{"formula": "a shorted capacitor of polar (Pca21) Hf0.5Zr0.5O2 (111) between Ru(0001) electrodes", "case": "6 cation planes thick, ordered alloy, hcp Ru strained to fit the film, abrupt single-domain model, polarization counted from cubic fluorite, with 1/2 O removed and 1/2 F added for each outermost cation at its top interface, polarized toward the top interface", "xc": "r2SCAN+rVV10", "remark": "not checked against measurements; includes any change in the interface's reconstruction", "energy change from the stoichiometric interface (relative to O2 and F2 at 0 K, uncorrected) [eV per O replaced]": -0.24}